Simulation summary

Within RPBE//rev-vdW-DF2, the conversion of one adsorbed N2H4 to 2 adsorbed NH2 species on the ruthenium (0001) surface precovered by CO at an areal density of 9.8 per nm² (slab area 1.02 × 10⁻¹⁴ cm² per cell) is found to have an activation barrier relative to the adsorbed reactant of 0.85 eV, an activation energy of the reverse reaction from the separately adsorbed products of 1.89 eV and a change in transition-state energy from the clean surface, with both energies relative to the gas of 0.54 eV. Within optB88-vdW//rev-vdW-DF2, the dissociation of adsorbed CF3CO into adsorbed CF2CO and F on Rh(100) (remark: the same calculation in rev-vdW-DF2 missed its lab check) is found to have an activation barrier relative to the adsorbed reactant of 1.08 eV. the MoO2(acac)2* → MoO(acac)2* + O* step on the (321) facet of Mo with a preadsorbed Al layer of 5.4 per nm² (1.67 nm² cell, acac: acetylacetonate) was studied in rev-vdW-DF2 (remark: this method missed its lab check on clean surfaces' barriers), where its activation barrier relative to the adsorbed reactant equals 1.04 eV and its transition-state energy referenced to the vapor-phase reactant equals -5.05 eV. HCHO* → CH2* + O* on Ir(111) precovered with 2.9 CH2CHCH2/nm² (slab area 1.03 × 10⁻¹⁴ cm² per cell) was studied in r²SCAN+rVV10//rev-vdW-DF2 (remark: the same calculation in rev-vdW-DF2 missed its lab check on clean surfaces' barriers), where its activation barrier relative to the adsorbed reactant equals 1.09 eV, its activation energy of the reverse reaction from the separately adsorbed products equals 1.41 eV and its change in transition-state energy from the clean surface, with both energies relative to the gas equals 0.08 eV.